TiN(111), with a full layer of O in the places of the next N, and H on one O in three, reaction O-H* + AlMe3 → O-AlMe2* + CH4 (first ligand exchange), 0.93 nm² supercell by r2SCAN+rVV10 -> TS distance between the H and C atoms that become bonded 1.42 Å, TS distance between the Al and O atoms that become bonded 1.85 Å, R(O-H) in the transition-state geometry, bond broken 1.19 Å, R(Al-C) in the transition-state geometry, bond broken 2.13 Å, lower bound on the imaginary frequency of the transition state 929 cm^-1
hydroxylated hexagonal La2O3(0001) (10.0 OH nm⁻²), reaction O-H* + O-La(C5H5)2* → (O)2La(C5H5)* + CpH (later ligand exchange; following O-H* + LaCp3 → O-La(C5H5)2* + CpH; the grafted La is bonded to one O and two OH of the surface), 1.20 nm² supercell by r2SCAN+rVV10 -> TS distance between the H and C atoms that become bonded 1.20 Å, TS distance between the La and O atoms that become bonded 2.45 Å, R(O-H) in the transition-state geometry, bond broken 1.56 Å, length of the shortest of 5 scissile La–C bonds in the TS geometry 3.24 Å, TS bond length r(La–C), longest of 5 bonds broken in the reaction 3.44 Å, lower bound on the imaginary frequency of the transition state 222 cm^-1
mixed OH- and H-terminated Ge(100)-(2×1), one of each on every dimer, OH all on one side of the dimer row, reaction O-H* + MgCp2 → O-Mg(C5H5)* + CpH (first ligand exchange), 1.28 nm² supercell by r2SCAN+rVV10 -> TS distance between the H and C atoms that become bonded 1.32 Å, TS distance between the Mg and O atoms that become bonded 2.00 Å, R(O-H) in the transition-state geometry, bond broken 1.31 Å, length of the shortest of 5 scissile Mg–C bonds in the TS geometry 2.66 Å, TS bond length r(Mg–C), longest of 5 bonds broken in the reaction 3.57 Å, lower bound on the imaginary frequency of the transition state 972 cm^-1
hydroxylated monoclinic ZrO2(-111) surface bearing 4.5 bridging OH per nm², reaction O-H* + AlMe2(OiPr) → O-AlMe(OiPr)* + CH4 (first ligand exchange), cell area 1.33 nm² by r2SCAN+rVV10 -> saddle-point distance R(H···C) of the bond formed in the reaction 1.52 Å, saddle-point distance R(Al···O) of the bond formed in the reaction 1.85 Å, saddle-point distance R(O···H) of the bond broken in the reaction 1.14 Å, saddle-point distance R(Al···C) of the bond broken in the reaction 2.25 Å, lower bound on the imaginary frequency of the transition state 973 cm^-1